Simulation summary

Q: What does rev-vdW-DF2 give for Hf$_{2}$MoPtSi$_{2}$(010) (Pmc2$_{1}$, no. 26) (15.4 Å film)?
A: The work function is 4.43 eV.

Task: estimate the HSE12s result for Fe$_{2}$Ni$_{5}$(100) (C2/c, no. 15) (10.9 Å film).
Answer: work function 4.01 eV

Task: estimate the hybrid DFT (HSE06) result for Mn$_{2}$Fe(001) (C2/m, no. 12) (11.2 Å film).
Answer: work function 4.89 eV

Q: What does DFT (LDA) give for HfCrN(100) (P4/nmm, no. 129) (9.3 Å film) (remark: doubtful)?
A: The work function is 3.55 eV.

Q: What does hybrid DFT (HSE06) give for PtAl$_{4}$Ge(101) (P4/mmm, no. 123) (3.4 Å film)?
A: The work function is 4.14 eV.

Q: What does DFT (r2SCAN) give for Cu$_{6}$Zn$_{5}$Ge(001) (P2/m, no. 10) (6.4 Å film)?
A: The work function is 4.82 eV.

Q: What does r2SCAN+SOC give for Sr$_{2}$Pd(001) (Pnma, no. 62) (4.8 Å film)?
A: The work function is 2.24 eV.

Task: estimate the hybrid DFT (HSE06) result for AuCu$_{2}$In$_{4}$(100) (C2/m, no. 12) (10.7 Å film).
Answer: work function 4.17 eV